* fivefold site on the (01-12) surface of GaF3, reaction Ga(tfac)2* + F* + Htfac(g) → Ga(tfac)3* + HF(g) (tfac = trifluoroacetylacetonate) at a top Ga atom (originally bonded to 5 F), 2.01 nm² cell: rev-vdW-DF2//r2SCAN+rVV10 (remark: not checked against measurements; a state may be metastable) reaction energy of the ligand's uptake 1.05 eV
* sixfold-coordinated site on the α-AlF3 (01-12) surface, reaction Al* + F* + HBr(g) → AlBr* + HF(g) at a top Al atom (originally bonded to 6 F), 1.92 nm² cell: HSE06-D3(BJ)//r2SCAN+rVV10 (remark: not checked against measurements) reaction energy of the ligand's uptake 0.24 eV